- ordered In0.125Al0.875N [Cm], palladium on the aluminum site, atomically ordered alloy, substitution at the 2a Wyckoff site, 4 neighbouring N atoms, average site–N distance 1.91 Å: HSE dNN(Pd–N) at q = +1 1.98 Å, Pd dopant offset from the lattice site at q = +1 0.02 Å, dNN(Pd–N) at q = 0 2.09 Å, Pd dopant offset from the lattice site at q = 0 0.03 Å, dNN(Pd–N) at q = -1 2.14 Å, Pd dopant offset from the lattice site at q = -1 0.04 Å